Simulation summary

1. W<sub>2</sub>C (space group No. 162), Cl at an interstitial site, lowest-energy site, Cl coordinated by 8 C and 6 W, Cl from HCl with H<sub>2</sub> as by-product: r2SCAN+rVV10 on rescaled r2SCAN geometries (remark: not checked against measurements) solution energy E<sub>sol</sub> excluding zero-point energy 6.05 eV, energy of solution corrected for zero-point vibrations using r2SCAN frequencies 6.05 eV
2. zircon-type HfSiO<sub>4</sub>, pair made of F at the O position and B at the Si position, charge +1, spin 1/2, about Cs symmetry, nucleus: Hf with 8 O at 2.10 to 2.31 Å, 4.01 Å from the atom with the most spin: HSE06 (remark: the isotropic part lacks core polarization) Hf-177 isotropic HFCC -7.64 MHz, ¹⁷⁷Hf anisotropic hyperfine parameter b (A∥ = a + 2b) 0.77 MHz
3. gaseous As(NEtMe)2(OH)⁻, doublet, anion of: bis(ethylmethylamino)(hydroxy)arsine: ωB97X-D3(BJ) (remark: the ion is at best metastable) Hirshfeld charge on As 0.10 e, least positive Hirshfeld charge on one ethylmethylamido ligand -0.42 e, most positive Hirshfeld charge on one ethylmethylamido ligand -0.32 e, Hirshfeld (stockholder) charge of coordinated OH -0.35 e, Hirshfeld spin density on As 0.63, lowest Hirshfeld spin population on one ethylmethylamido ligand 0.10
4. tetragonal P42/nmc ZrO<sub>2</sub> in which N replaces 1.56% and H replaces 1.56% of the anions, Zr<sub>32</sub>O<sub>62</sub>NH supercell, cell shape and volume relaxed to zero stress: LDA (remark: the same calculation in r2SCAN+rVV10 missed its lab check) energy above the polar orthorhombic phase (Pca2_1) 8.0 meV per formula unit